Relaxed structures from a DFT study of P on N's site at the threading edge (a-type) dislocation in AlN (P63mc)

They can include metastable forms and reference structures, such as a clean host or a free molecule. Learned potentials proposed many of the starting structures, and made any amorphous part.

The defect in the perfect supercell (Al336N335P, charge +2, net moment 2 μB), relaxed in r2SCAN:
672
Lattice="17.088 -18.8346 0 20.1949 18.8346 0 0 0 9.9566" pbc="T T T"
Al 16.819 -16.836 0.116
Al 1.558 -1.24 0.09
Al 3.38 1.996 0.118
N 15.524 -14.333 1.891
N 18.641 -14.333 1.894
N 21.758 -14.334 1.891
N 10.871 -11.657 1.884
N 13.973 -11.648 1.887
N 17.084 -11.648 1.889
N 20.199 -11.649 1.889
N 23.31 -11.648 1.887
N 9.319 -8.969 1.882
N 12.423 -8.963 1.883
N 15.532 -8.961 1.884
N 18.642 -8.961 1.885
N 21.752 -8.961 1.884
N 24.86 -8.962 1.882
N 7.767 -6.282 1.883
N 10.872 -6.276 1.882
N 13.979 -6.274 1.882
N 17.087 -6.273 1.882
N 20.196 -6.273 1.881
N 23.304 -6.274 1.881
N 26.412 -6.275 1.881
N 29.517 -6.278 1.881
N 6.214 -3.593 1.887
N 9.32 -3.587 1.884
N 12.427 -3.585 1.882
N 15.534 -3.585 1.881
N 18.642 -3.585 1.88
N 21.75 -3.585 1.88
N 24.857 -3.586 1.88
N 27.964 -3.587 1.881
N 31.07 -3.589 1.884
N 4.663 -0.901 1.89
N 7.768 -0.895 1.889
N 10.874 -0.895 1.883
N 13.981 -0.896 1.881
N 17.088 -0.896 1.88
N 20.195 -0.897 1.879
N 23.303 -0.897 1.879
N 26.41 -0.897 1.881
N 29.516 -0.897 1.883
N 32.622 -0.897 1.888
N 35.728 -0.901 1.89
N 6.222 1.8 1.888
N 9.325 1.797 1.886
N 12.429 1.795 1.882
N 15.535 1.793 1.88
N 18.642 1.792 1.879
N 21.749 1.792 1.879
N 24.855 1.792 1.88
N 27.961 1.793 1.882
N 31.065 1.795 1.885
N 34.168 1.799 1.888
N 7.772 4.49 1.888
N 10.877 4.486 1.883
N 13.982 4.483 1.881
N 17.088 4.481 1.88
N 20.195 4.48 1.879
N 23.302 4.48 1.88
N 26.408 4.481 1.881
N 29.514 4.484 1.883
N 32.618 4.489 1.888
N 9.325 7.179 1.883
N 12.429 7.175 1.881
N 15.534 7.17 1.88
N 18.641 7.168 1.88
N 21.748 7.167 1.88
N 24.855 7.168 1.881
N 27.962 7.171 1.882
N 10.877 9.868 1.881
N 13.982 9.863 1.881
N 17.087 9.856 1.881
N 20.194 9.854 1.882
N 23.302 9.854 1.882
N 26.41 9.857 1.882
N 18.639 12.541 1.884
N 21.748 12.54 1.886
N 24.858 12.541 1.885
N 15.535 12.552 1.882
N 17.089 15.241 1.887
N 20.192 15.223 1.886
N 23.306 15.223 1.887
N 17.068 -17.019 1.961
N 1.554 -0.931 1.952
N 3.127 1.815 1.96
Al 13.965 -15.234 2.485
Al 17.081 -15.18 2.506
Al 20.201 -15.18 2.506
Al 12.419 -12.545 2.477
Al 15.524 -12.525 2.483
Al 18.642 -12.52 2.482
Al 21.76 -12.524 2.483
Al 10.871 -9.861 2.473
Al 26.414 -9.858 2.472
Al 13.976 -9.848 2.475
Al 17.086 -9.844 2.476
Al 20.198 -9.844 2.476
Al 23.309 -9.848 2.475
Al 9.324 -7.177 2.472
Al 12.427 -7.168 2.472
Al 15.534 -7.163 2.472
Al 18.642 -7.161 2.472
Al 21.751 -7.162 2.472
Al 24.858 -7.166 2.471
Al 27.962 -7.173 2.471
Al 4.676 -4.513 2.48
Al 7.776 -4.494 2.475
Al 10.879 -4.484 2.473
Al 13.983 -4.479 2.471
Al 17.089 -4.477 2.47
Al 20.196 -4.477 2.47
Al 23.303 -4.479 2.47
Al 26.408 -4.482 2.47
Al 29.511 -4.487 2.472
Al 3.15 -1.838 2.494
Al 6.234 -1.809 2.479
Al 9.332 -1.797 2.475
Al 12.433 -1.793 2.472
Al 15.537 -1.791 2.47
Al 18.643 -1.791 2.469
Al 21.749 -1.791 2.469
Al 24.854 -1.793 2.47
Al 27.958 -1.795 2.471
Al 31.059 -1.8 2.475
Al 34.157 -1.81 2.479
Al 1.553 0.89 2.495
Al 4.71 0.874 2.499
Al 7.79 0.894 2.482
Al 10.886 0.896 2.474
Al 13.986 0.897 2.471
Al 17.09 0.897 2.469
Al 20.195 0.896 2.469
Al 23.3 0.895 2.469
Al 26.404 0.895 2.471
Al 29.505 0.894 2.474
Al 32.6 0.893 2.481
Al 35.68 0.874 2.499
Al 6.23 3.602 2.485
Al 9.332 3.593 2.477
Al 12.434 3.588 2.472
Al 15.537 3.586 2.47
Al 18.642 3.584 2.469
Al 21.748 3.583 2.469
Al 24.853 3.584 2.47
Al 27.957 3.586 2.472
Al 31.058 3.591 2.477
Al 7.777 6.291 2.477
Al 10.88 6.282 2.473
Al 13.983 6.276 2.471
Al 17.087 6.272 2.47
Al 20.194 6.27 2.47
Al 23.301 6.27 2.47
Al 26.407 6.273 2.471
Al 29.511 6.279 2.473
Al 12.429 8.969 2.471
Al 15.532 8.961 2.471
Al 18.639 8.956 2.471
Al 21.748 8.955 2.471
Al 24.857 8.957 2.472
Al 27.963 8.963 2.472
Al 17.08 11.643 2.473
Al 20.191 11.638 2.474
Al 23.305 11.639 2.475
Al 26.416 11.644 2.474
Al 13.978 11.654 2.471
Al 15.526 14.339 2.474
Al 18.627 14.322 2.479
Al 21.748 14.32 2.48
Al 20.153 16.996 2.494
N 13.98 -15.245 4.383
N 17.084 -15.212 4.387
N 20.199 -15.212 4.387
N 12.427 -12.553 4.376
N 15.531 -12.541 4.38
N 18.642 -12.543 4.382
N 21.753 -12.541 4.38
N 10.875 -9.864 4.372
N 13.98 -9.856 4.373
N 17.088 -9.855 4.375
N 20.196 -9.855 4.375
N 23.304 -9.856 4.373
N 26.41 -9.863 4.372
N 9.323 -7.176 4.372
N 12.427 -7.17 4.371
N 15.534 -7.168 4.371
N 18.642 -7.167 4.371
N 21.749 -7.168 4.371
N 24.857 -7.17 4.37
N 27.962 -7.174 4.37
N 4.669 -4.5 4.377
N 7.77 -4.488 4.374
N 10.875 -4.483 4.372
N 13.981 -4.481 4.37
N 17.088 -4.48 4.37
N 20.195 -4.48 4.369
N 23.303 -4.48 4.369
N 26.41 -4.482 4.37
N 29.515 -4.485 4.371
N 3.133 -1.822 4.377
N 6.218 -1.799 4.38
N 9.323 -1.794 4.374
N 12.428 -1.792 4.371
N 15.535 -1.792 4.369
N 18.642 -1.791 4.369
N 21.749 -1.792 4.368
N 24.856 -1.793 4.369
N 27.962 -1.794 4.37
N 31.068 -1.796 4.374
N 34.173 -1.799 4.38
N 4.686 0.886 4.383
N 7.774 0.896 4.379
N 10.877 0.897 4.373
N 13.982 0.897 4.37
N 17.088 0.897 4.369
N 20.195 0.897 4.368
N 23.302 0.896 4.369
N 26.408 0.896 4.37
N 29.513 0.895 4.373
N 32.616 0.895 4.379
N 35.704 0.886 4.382
N 6.215 3.591 4.383
N 9.322 3.589 4.375
N 12.428 3.587 4.371
N 15.534 3.586 4.369
N 18.641 3.585 4.369
N 21.748 3.585 4.369
N 24.856 3.585 4.369
N 27.963 3.586 4.371
N 31.069 3.587 4.375
N 7.769 6.283 4.375
N 10.874 6.279 4.372
N 13.98 6.276 4.37
N 17.087 6.274 4.369
N 20.195 6.274 4.369
N 23.302 6.274 4.369
N 26.41 6.274 4.37
N 29.517 6.277 4.372
N 12.427 8.968 4.37
N 15.532 8.964 4.37
N 18.64 8.962 4.37
N 21.748 8.962 4.371
N 24.857 8.962 4.371
N 27.965 8.964 4.371
N 20.194 11.65 4.373
N 23.304 11.65 4.373
N 13.979 11.657 4.371
N 17.083 11.65 4.372
N 26.414 11.651 4.372
N 15.532 14.345 4.373
N 18.634 14.335 4.376
N 21.749 14.339 4.378
N 20.17 17.013 4.377
N 1.553 0.893 4.471
Al 17.019 -16.997 4.901
Al 1.554 -0.992 4.896
Al 3.176 1.837 4.901
Al 15.51 -14.319 4.977
Al 18.642 -14.316 4.987
Al 21.773 -14.318 4.977
Al 10.867 -11.654 4.963
Al 13.969 -11.641 4.965
Al 17.084 -11.637 4.969
Al 20.2 -11.636 4.969
Al 23.315 -11.64 4.965
Al 9.32 -8.97 4.961
Al 12.423 -8.96 4.962
Al 15.532 -8.955 4.963
Al 18.642 -8.953 4.963
Al 21.753 -8.954 4.963
Al 24.862 -8.958 4.961
Al 7.771 -6.286 4.962
Al 10.875 -6.276 4.961
Al 13.981 -6.271 4.961
Al 17.088 -6.269 4.96
Al 20.197 -6.268 4.96
Al 23.305 -6.27 4.96
Al 26.411 -6.274 4.96
Al 29.514 -6.28 4.96
Al 6.224 -3.601 4.966
Al 9.327 -3.591 4.963
Al 12.431 -3.586 4.961
Al 15.536 -3.583 4.959
Al 18.643 -3.582 4.959
Al 21.749 -3.583 4.958
Al 24.855 -3.585 4.959
Al 27.96 -3.588 4.96
Al 31.063 -3.593 4.962
Al 4.68 -0.914 4.981
Al 7.78 -0.901 4.967
Al 10.882 -0.897 4.962
Al 13.985 -0.896 4.96
Al 17.09 -0.895 4.958
Al 20.196 -0.896 4.958
Al 23.301 -0.897 4.958
Al 26.406 -0.897 4.959
Al 29.509 -0.899 4.962
Al 32.61 -0.903 4.967
Al 35.711 -0.914 4.98
Al 6.245 1.802 4.976
Al 9.337 1.798 4.965
Al 12.435 1.795 4.961
Al 15.538 1.793 4.959
Al 18.642 1.792 4.958
Al 21.748 1.792 4.958
Al 24.853 1.792 4.959
Al 27.955 1.793 4.961
Al 31.054 1.795 4.965
Al 34.145 1.801 4.976
Al 7.782 4.496 4.967
Al 10.883 4.489 4.962
Al 13.985 4.484 4.96
Al 17.089 4.481 4.958
Al 20.195 4.479 4.958
Al 23.301 4.479 4.959
Al 26.405 4.481 4.96
Al 29.508 4.485 4.963
Al 32.609 4.494 4.967
Al 9.329 7.183 4.963
Al 12.431 7.176 4.96
Al 15.535 7.169 4.959
Al 18.641 7.166 4.959
Al 21.748 7.165 4.959
Al 24.854 7.167 4.96
Al 27.96 7.171 4.961
Al 20.193 9.849 4.961
Al 23.302 9.85 4.961
Al 10.877 9.869 4.96
Al 13.981 9.862 4.96
Al 17.085 9.853 4.96
Al 26.411 9.854 4.961
Al 15.53 12.547 4.962
Al 18.635 12.532 4.963
Al 21.748 12.531 4.964
Al 24.862 12.533 4.963
Al 17.078 15.232 4.966
Al 20.184 15.205 4.972
Al 23.313 15.205 4.972
N 17.048 -17.011 6.818
N 1.554 -0.963 6.803
N 3.147 1.823 6.819
N 15.525 -14.335 6.873
N 18.642 -14.344 6.886
N 21.758 -14.335 6.873
N 10.871 -11.657 6.862
N 17.087 -11.65 6.868
N 20.196 -11.65 6.867
N 13.973 -11.648 6.863
N 23.31 -11.648 6.863
N 9.319 -8.969 6.861
N 12.423 -8.963 6.861
N 15.532 -8.962 6.862
N 18.642 -8.961 6.862
N 21.751 -8.962 6.862
N 24.86 -8.962 6.86
N 7.767 -6.281 6.862
N 10.872 -6.276 6.86
N 13.979 -6.274 6.86
N 17.088 -6.273 6.86
N 20.196 -6.273 6.859
N 23.304 -6.274 6.859
N 26.412 -6.275 6.859
N 29.517 -6.278 6.859
N 6.214 -3.591 6.866
N 9.32 -3.587 6.862
N 12.427 -3.585 6.86
N 15.534 -3.585 6.859
N 18.642 -3.585 6.858
N 21.75 -3.585 6.858
N 24.857 -3.586 6.858
N 27.964 -3.587 6.859
N 31.07 -3.589 6.862
N 4.654 -0.897 6.883
N 7.766 -0.897 6.866
N 10.874 -0.896 6.862
N 13.981 -0.896 6.859
N 17.088 -0.896 6.858
N 20.195 -0.897 6.857
N 23.303 -0.897 6.858
N 26.41 -0.897 6.859
N 29.517 -0.897 6.862
N 32.625 -0.898 6.866
N 35.737 -0.897 6.883
Al 1.553 0.883 6.87
N 6.221 1.799 6.875
N 9.325 1.797 6.864
N 12.429 1.795 6.86
N 15.535 1.793 6.858
N 18.642 1.792 6.858
N 21.749 1.792 6.857
N 24.855 1.792 6.858
N 27.961 1.793 6.86
N 31.065 1.795 6.864
N 34.169 1.798 6.875
N 7.772 4.49 6.867
N 10.877 4.486 6.862
N 13.982 4.483 6.859
N 17.088 4.481 6.858
N 20.195 4.48 6.858
N 23.302 4.48 6.858
N 26.408 4.481 6.859
N 29.514 4.484 6.862
N 32.618 4.489 6.867
N 9.325 7.179 6.862
N 12.429 7.175 6.86
N 15.534 7.17 6.858
N 18.641 7.168 6.858
N 21.748 7.167 6.859
N 24.855 7.168 6.859
N 27.962 7.171 6.86
N 10.877 9.868 6.86
N 13.982 9.863 6.859
N 17.087 9.856 6.859
N 20.194 9.854 6.86
N 23.302 9.854 6.86
N 26.41 9.857 6.86
N 18.639 12.54 6.861
N 21.748 12.539 6.863
N 24.858 12.54 6.861
N 15.535 12.552 6.861
N 17.089 15.243 6.866
N 20.192 15.224 6.868
N 23.306 15.223 6.868
Al 26.413 -9.858 7.45
Al 12.427 -7.168 7.45
Al 21.751 -7.163 7.45
Al 24.858 -7.166 7.449
Al 27.962 -7.173 7.449
Al 13.983 -4.479 7.449
Al 17.089 -4.477 7.449
Al 20.196 -4.477 7.448
Al 23.303 -4.479 7.448
Al 26.408 -4.482 7.448
Al 29.512 -4.487 7.45
Al 12.433 -1.793 7.45
Al 15.537 -1.791 7.448
Al 18.643 -1.791 7.447
Al 21.749 -1.791 7.447
Al 24.854 -1.793 7.448
Al 27.958 -1.795 7.449
Al 13.986 0.897 7.449
Al 17.09 0.897 7.447
Al 20.195 0.896 7.447
Al 23.3 0.895 7.447
Al 26.404 0.895 7.448
Al 12.434 3.588 7.45
Al 15.537 3.585 7.448
Al 18.642 3.584 7.447
Al 21.748 3.583 7.447
Al 24.853 3.584 7.448
Al 27.957 3.586 7.45
Al 13.983 6.276 7.449
Al 17.087 6.272 7.448
Al 20.194 6.27 7.448
Al 23.301 6.27 7.448
Al 26.407 6.273 7.449
Al 12.429 8.969 7.449
Al 15.532 8.961 7.449
Al 18.639 8.956 7.449
Al 21.748 8.955 7.449
Al 24.857 8.957 7.449
Al 27.963 8.963 7.45
Al 17.08 11.643 7.45
Al 13.978 11.654 7.449
Al 13.966 -15.234 7.457
Al 17.074 -15.213 7.458
Al 20.208 -15.213 7.458
Al 12.419 -12.545 7.453
Al 15.524 -12.526 7.453
Al 18.642 -12.526 7.462
Al 21.759 -12.526 7.453
Al 10.872 -9.861 7.451
Al 13.976 -9.849 7.452
Al 17.087 -9.845 7.454
Al 20.198 -9.845 7.453
Al 23.309 -9.848 7.451
Al 9.324 -7.177 7.45
Al 15.534 -7.163 7.45
Al 18.642 -7.162 7.45
Al 4.675 -4.512 7.451
Al 7.776 -4.492 7.452
Al 10.878 -4.484 7.45
Al 3.121 -1.832 7.454
Al 6.228 -1.805 7.459
Al 9.33 -1.797 7.452
Al 31.061 -1.8 7.452
Al 34.163 -1.806 7.459
Al 4.682 0.896 7.452
Al 7.787 0.894 7.451
Al 10.885 0.897 7.45
Al 29.505 0.894 7.45
Al 32.603 0.893 7.451
Al 35.708 0.896 7.452
Al 6.23 3.602 7.457
Al 9.332 3.592 7.453
Al 31.059 3.59 7.453
Al 7.777 6.291 7.453
Al 10.88 6.282 7.45
Al 29.511 6.278 7.451
Al 20.191 11.639 7.451
Al 23.305 11.639 7.451
Al 26.416 11.644 7.45
Al 15.526 14.34 7.452
Al 18.627 14.322 7.451
Al 21.749 14.319 7.454
Al 20.183 17.003 7.453
N 26.41 -9.861 9.35
N 9.324 -7.176 9.35
N 12.427 -7.167 9.349
N 15.534 -7.165 9.349
N 18.642 -7.164 9.349
N 21.75 -7.165 9.349
N 24.858 -7.167 9.348
N 27.962 -7.174 9.348
N 4.687 -4.522 9.35
N 10.876 -4.482 9.35
N 13.982 -4.48 9.348
N 17.088 -4.478 9.348
N 20.196 -4.478 9.347
N 23.303 -4.48 9.347
N 26.409 -4.481 9.348
N 29.514 -4.486 9.349
N 12.429 -1.793 9.349
N 15.535 -1.791 9.347
N 18.642 -1.791 9.347
N 21.749 -1.791 9.347
N 24.856 -1.793 9.347
N 27.962 -1.794 9.349
P 1.55 0.871 9.279
N 13.983 0.897 9.348
N 17.088 0.897 9.347
N 20.195 0.897 9.347
N 23.302 0.896 9.347
N 26.407 0.895 9.348
N 12.429 3.587 9.349
N 15.534 3.586 9.347
N 18.641 3.585 9.347
N 21.748 3.585 9.347
N 24.855 3.585 9.348
N 27.962 3.585 9.349
N 13.98 6.275 9.348
N 17.086 6.273 9.347
N 20.194 6.273 9.347
N 23.302 6.273 9.348
N 26.41 6.274 9.348
N 12.427 8.968 9.348
N 15.53 8.962 9.348
N 18.639 8.96 9.348
N 21.748 8.96 9.349
N 24.858 8.96 9.349
N 27.966 8.962 9.349
N 17.078 11.643 9.349
N 26.419 11.644 9.35
N 13.978 11.656 9.349
N 18.617 14.313 9.35
N 13.973 -15.236 9.362
N 17.045 -15.159 9.364
N 20.236 -15.163 9.365
N 12.425 -12.549 9.354
N 15.521 -12.51 9.352
N 18.642 -12.531 9.36
N 21.762 -12.511 9.352
N 10.874 -9.863 9.35
N 13.976 -9.847 9.351
N 17.088 -9.848 9.353
N 20.196 -9.848 9.353
N 23.308 -9.847 9.35
N 7.774 -4.489 9.352
N 3.145 -1.882 9.36
N 6.218 -1.798 9.358
N 9.324 -1.795 9.352
N 31.067 -1.797 9.352
N 34.174 -1.798 9.358
N 4.698 0.905 9.365
N 7.788 0.892 9.352
N 10.881 0.896 9.35
N 29.51 0.894 9.35
N 32.603 0.891 9.352
N 35.693 0.906 9.365
N 6.222 3.599 9.362
N 9.325 3.589 9.353
N 31.066 3.587 9.353
N 7.771 6.287 9.354
N 10.875 6.279 9.35
N 29.516 6.277 9.35
N 20.191 11.644 9.351
N 23.306 11.644 9.351
N 15.529 14.345 9.351
N 21.749 14.322 9.358
N 20.161 16.956 9.361
Al 10.865 -11.652 9.941
Al 13.961 -11.626 9.945
Al 17.083 -11.627 9.946
Al 20.2 -11.626 9.946
Al 23.323 -11.625 9.944
Al 9.319 -8.97 9.939
Al 12.42 -8.955 9.941
Al 15.531 -8.951 9.941
Al 21.754 -8.95 9.941
Al 24.864 -8.954 9.94
Al 18.642 -8.948 9.942
Al 7.773 -6.287 9.94
Al 10.875 -6.275 9.939
Al 13.981 -6.27 9.939
Al 17.088 -6.267 9.939
Al 20.197 -6.267 9.938
Al 23.305 -6.269 9.938
Al 26.411 -6.273 9.938
Al 29.514 -6.28 9.938
Al 6.227 -3.604 9.943
Al 9.329 -3.591 9.941
Al 12.431 -3.585 9.939
Al 15.536 -3.583 9.938
Al 18.643 -3.582 9.937
Al 21.749 -3.582 9.937
Al 24.855 -3.584 9.937
Al 27.96 -3.588 9.938
Al 31.061 -3.594 9.941
Al 7.782 -0.905 9.946
Al 10.883 -0.898 9.94
Al 13.985 -0.896 9.938
Al 17.09 -0.895 9.937
Al 20.196 -0.896 9.936
Al 23.301 -0.896 9.936
Al 26.405 -0.898 9.938
Al 29.508 -0.9 9.94
Al 32.609 -0.907 9.945
Al 9.347 1.799 9.944
Al 12.438 1.795 9.939
Al 15.538 1.793 9.937
Al 18.642 1.792 9.936
Al 21.748 1.791 9.936
Al 24.852 1.792 9.937
Al 27.953 1.793 9.939
Al 31.044 1.797 9.944
Al 7.791 4.502 9.947
Al 10.885 4.489 9.941
Al 13.985 4.483 9.938
Al 17.089 4.48 9.937
Al 20.195 4.479 9.936
Al 23.3 4.479 9.937
Al 26.405 4.481 9.938
Al 29.505 4.486 9.941
Al 32.599 4.501 9.947
Al 9.332 7.185 9.941
Al 12.432 7.176 9.938
Al 15.534 7.168 9.937
Al 18.64 7.165 9.937
Al 21.748 7.163 9.938
Al 24.854 7.165 9.938
Al 27.959 7.17 9.939
Al 17.083 9.849 9.939
Al 20.192 9.845 9.939
Al 23.303 9.845 9.94
Al 26.413 9.85 9.94
Al 10.878 9.869 9.938
Al 13.98 9.861 9.938
Al 15.528 12.545 9.939
Al 18.628 12.519 9.942
Al 21.748 12.517 9.944
Al 24.869 12.519 9.942
Al 17.075 15.23 9.943
Al 20.163 15.156 9.945
Al 23.335 15.154 9.946
Al 15.481 -14.267 9.95
Al 18.641 -14.303 9.954
Al 21.802 -14.268 9.95
Al 4.673 -0.919 9.952
Al 35.719 -0.918 9.952
Al 6.288 1.812 9.951
Al 34.103 1.811 9.951
